Computed values

TiTa3 in Fm-3m by PET-OMATPES, in a cluster expansion on structures that the potential relaxed and DFT didn't => proportion of antisites at 1000 K predicted by a cluster expansion of machine learning interatomic potential energies 75 %, ordering energy from an MLIP-based cluster expansion -16 meV per atom
HfTiN<sub>2</sub> in R-3m, pair: Hf Ti by PET-MAD, in a cluster expansion on structures that the potential relaxed and DFT didn't => proportion of antisites at 1000 K predicted by a cluster expansion of machine learning interatomic potential energies 50 %, ordering energy from an MLIP-based cluster expansion -2 meV per atom
BiIn<sub>2</sub>Te<sub>3</sub> in Immm, pair: Bi In by PET-MAD, in a cluster expansion on structures that the potential relaxed and DFT didn't => proportion of antisites at 1000 K predicted by a cluster expansion of machine learning interatomic potential energies 66.7 %, ordering energy from an MLIP-based cluster expansion 3 meV per atom